DFT results

Calculations on NbKBr6 [F-43m, no. 216] with r2SCAN+rVV10 yield a formation energy of -1.24 eV per atom.
With r2SCAN, we obtain for ZnCo2CrC [P4/mmm, no. 123] a formation energy of 0.08 eV per atom.
With r2SCAN+rVV10, we obtain for CaLaCuTeS2 [Cmcm] a formation energy of -1.71 eV per atom.
With r2SCAN, we obtain for Bi2CuF11 [P-1] a formation energy of -1.99 eV per atom.
Calculations on Y3Se4 [C2/m] with r2SCAN+rVV10 yield a formation energy of -2.18 eV per atom.
With r2SCAN, we obtain for CaPt2Au10 [Fmmm] a formation energy of -0.20 eV per atom.
Calculations on Mo2Ag6O7ClF3 [P3m1, no. 156] with r2SCAN yield a formation energy of -1.40 eV per atom.
With r2SCAN, we obtain for RhNa2F6 [P4_2/mnm, no. 136] a formation energy of -2.38 eV per atom.